non-defect Al-O bond near the interface of a-SiO₂ covered by a-Al₂O₃, 0.1 Å into the amorphous Al2O3 from interface 2, total charge 0, reaction: Al-O + H2 → Al-H + H-O by r2SCAN + harmonic transition-state theory (remark: one path at one site in one model; the bonds that change differ from those named; more than one step, with one saddle converged; only H's modes are counted, with one too many at the saddle; no tunnelling; not checked against measurements) => hydrogen-to-deuterium isotope effect on the forward reaction rate at 125 °C 0.7, hydrogen-to-deuterium isotope effect on the forward reaction rate at 400 °C 1.0, reverse H/D kinetic isotope effect at 125 °C 1.2, reverse H/D kinetic isotope effect at 400 °C 1.1
a Ga dangling bond (backed by two Sb and one O) near the interface of Al2O3 on Ga-terminated GaSb(001), 0.2 Å into the GaSb from interface 1, the upper cation-terminated (001) face of GaSb against Al2O3, total charge +1, reaction: Ga-H + H on an anion → bare Ga + H2 by r2SCAN + harmonic transition-state theory (remark: one path at one site in one model; the reactants have a lower arrangement; only H's modes are counted, with one too many at the saddle; no tunnelling; not checked against measurements) => hydrogen-to-deuterium isotope effect on the forward reaction rate at 125 °C 2.0, hydrogen-to-deuterium isotope effect on the forward reaction rate at 400 °C 1.4
Al₂SiO₅/GaN(0001) interface with a nearby nitrogen vacancy, 6.2 Å into the GaN from interface 2, the N face, (000-1), of GaN against Al2SiO5, total charge +2, reaction: H in the N vacancy → the vacancy + H on a nearby anion by r2SCAN + harmonic transition-state theory (remark: one path at one site in one model; only H's modes are counted; no tunnelling; not checked against measurements) => hydrogen-to-deuterium isotope effect on the forward reaction rate at 125 °C 1.1, hydrogen-to-deuterium isotope effect on the forward reaction rate at 400 °C 1.3
regular Si-O bond near the interface of monoclinic HfO₂(001) on amorphous SiO₂, 0.6 Å into the amorphous SiO2 from interface 1, total charge 0, reaction: Si-O + a free H atom → Si• + H-O by r2SCAN + harmonic transition-state theory (remark: one path at one site in one model; the bonds that change differ from those named; only H's modes are counted, with one too many at the saddle; no tunnelling; not checked against measurements) => hydrogen-to-deuterium isotope effect on the forward reaction rate at 125 °C 0.8, hydrogen-to-deuterium isotope effect on the forward reaction rate at 400 °C 0.9, reverse H/D kinetic isotope effect at 125 °C 4.9, reverse H/D kinetic isotope effect at 400 °C 2.1
near-interface O dangling bond (one Si back-bond) in the SiO₂/Si(110) system, 5.7 Å into the amorphous SiO2 from interface 1, total charge 0, reaction: O-H + H′2 → O-H′ + HH′ by r2SCAN + harmonic transition-state theory (remark: one path at one site in one model; only H's modes are counted; no tunnelling; the same calculation in HSE06 missed its lab check) => hydrogen-to-deuterium isotope effect on the forward reaction rate at 125 °C 2.9, hydrogen-to-deuterium isotope effect on the forward reaction rate at 400 °C 2.5, reverse H/D kinetic isotope effect at 125 °C 2.9, reverse H/D kinetic isotope effect at 400 °C 2.5
O vacancy near the interface of amorphous SiO2 on rutile SnO2(101), 1.9 Å into the rutile SnO2 from interface 1, total charge +1, reaction: H in the O vacancy → the vacancy + H on a nearby anion by r2SCAN + harmonic transition-state theory (remark: one path at one site in one model; a route with other bond changes is lower; only H's modes are counted; no tunnelling; not checked against measurements) => hydrogen-to-deuterium isotope effect on the forward reaction rate at 125 °C 1.7, hydrogen-to-deuterium isotope effect on the forward reaction rate at 400 °C 1.5, reverse H/D kinetic isotope effect at 125 °C 4.9, reverse H/D kinetic isotope effect at 400 °C 2.5
a regular Si-O bond near the interface of SiO2 on Si0.75Ge0.25(001) strained to Si, 0.8 Å into the amorphous SiO2 from interface 1, total charge 0, reaction: Si-O + HF → Si-F + H-O by r2SCAN + harmonic transition-state theory (remark: one path at one site in one model; only H's modes are counted, with one too many at the saddle; no tunnelling; not checked against measurements) => hydrogen-to-deuterium isotope effect on the forward reaction rate at 125 °C 1.8, hydrogen-to-deuterium isotope effect on the forward reaction rate at 400 °C 1.4, reverse H/D kinetic isotope effect at 125 °C 2.1, reverse H/D kinetic isotope effect at 400 °C 1.5
near-interface trivalent silicon (two Si back bonds, one O back bond), Al₂O₃ on Si(001), 0.6 Å into the Si from interface 2, the lower (001) face of Si against Al2O3, total charge 0, reaction: Si-H → bare Si + H on a nearby anion by r2SCAN + harmonic transition-state theory (remark: one path at one site in one model; only H's modes are counted; no tunnelling; the same calculation in HSE06 missed its lab check) => hydrogen-to-deuterium isotope effect on the forward reaction rate at 125 °C 2.2, hydrogen-to-deuterium isotope effect on the forward reaction rate at 400 °C 1.7, reverse H/D kinetic isotope effect at 125 °C 4.4, reverse H/D kinetic isotope effect at 400 °C 2.5
ordinary bond between two As atoms in the near-interface region of Al₂O₃ on (001)-oriented, As-terminated GaAs, 1.0 Å into the GaAs from interface 1, the upper As-terminated (001) face of GaAs against Al2O3, total charge 0, reaction: among the atoms of As-As + HF, a step that breaks As-H and forms As-H by r2SCAN + harmonic transition-state theory (remark: one path at one site in one model; a more direct path may be much lower; only H's modes are counted; no tunnelling; not checked against measurements) => hydrogen-to-deuterium isotope effect on the forward reaction rate at 125 °C 1.1, hydrogen-to-deuterium isotope effect on the forward reaction rate at 400 °C 1.2, reverse H/D kinetic isotope effect at 125 °C 1.0, reverse H/D kinetic isotope effect at 400 °C 1.2
ordinary Al–O bond near the interface between the Al₂O₃ film and the In₀.₅Ga₀.₅As(110) surface, 1.8 Å into the amorphous Al2O3 from interface 1, the upper (110) face of In0.5Ga0.5As against Al2O3, total charge 0, reaction: Al-O + H2 → Al-H + H-O by r2SCAN + harmonic transition-state theory (remark: one path at one site in one model; may include a change elsewhere in the stack; only H's modes are counted, with one too many at the saddle; no tunnelling; not checked against measurements) => hydrogen-to-deuterium isotope effect on the forward reaction rate at 125 °C 1.2, hydrogen-to-deuterium isotope effect on the forward reaction rate at 400 °C 1.3
V_O near the a-ZrO₂/a-Al₂O₃ interface, 5.2 Å into the amorphous Al2O3 from interface 1, total charge 0, reaction: the O vacancy + H2 → 2 H on its cations by r2SCAN + harmonic transition-state theory (remark: one path at one site in one model; only H's modes are counted; no tunnelling; not checked against measurements) => hydrogen-to-deuterium isotope effect on the forward reaction rate at 125 °C 2.4, hydrogen-to-deuterium isotope effect on the forward reaction rate at 400 °C 2.1, reverse H/D kinetic isotope effect at 125 °C 2.1, reverse H/D kinetic isotope effect at 400 °C 1.7
V_S near the a-Al₂O₃/1L-MoS₂ interface, 1.5 Å into the monolayer MoS2 from interface 1, total charge +2, reaction: H in the S vacancy + H on a nearby anion → the vacancy + H2 by r2SCAN+rVV10 + harmonic transition-state theory (remark: one path at one site in one model; only H's modes are counted; no tunnelling; not checked against measurements) => hydrogen-to-deuterium isotope effect on the forward reaction rate at 125 °C 0.9, hydrogen-to-deuterium isotope effect on the forward reaction rate at 400 °C 1.0
an O vacancy near the interface of La-doped HfO2/SiO2 on Si(001), 0.3 Å into the amorphous SiO2 from interface 3, the second interface of SiO2 with HfO2, total charge 0, reaction: the O vacancy + H2 → 2 H on its cations by r2SCAN + harmonic transition-state theory (remark: one path at one site in one model; only H's modes are counted; no tunnelling; not checked against measurements) => hydrogen-to-deuterium isotope effect on the forward reaction rate at 125 °C 2.0, hydrogen-to-deuterium isotope effect on the forward reaction rate at 400 °C 1.9, reverse H/D kinetic isotope effect at 125 °C 1.5, reverse H/D kinetic isotope effect at 400 °C 1.4
ordinary Si-O bond near the interface of SiO₂ with 4H-SiC(112̄0), 0.2 Å into the 4H-SiC from interface 1, total charge 0, reaction: Si-O + H2 → Si-H + H-O by r2SCAN + harmonic transition-state theory (remark: one path at one site in one model; only H's modes are counted, with one too many at the saddle; no tunnelling; not checked against measurements) => hydrogen-to-deuterium isotope effect on the forward reaction rate at 125 °C 0.3, hydrogen-to-deuterium isotope effect on the forward reaction rate at 400 °C 0.7, reverse H/D kinetic isotope effect at 125 °C 0.9, reverse H/D kinetic isotope effect at 400 °C 1.0
oxygen vacancy near the HfO₂/Si(001) interface, 6.5 Å into the amorphous HfO2 from interface 1, the upper (001) face of Si against HfO2, total charge +1, reaction: H in the O vacancy → the vacancy + H on a nearby anion by r2SCAN + harmonic transition-state theory (remark: one path at one site in one model; only H's modes are counted; no tunnelling; not checked against measurements) => hydrogen-to-deuterium isotope effect on the forward reaction rate at 125 °C 1.7, hydrogen-to-deuterium isotope effect on the forward reaction rate at 400 °C 1.5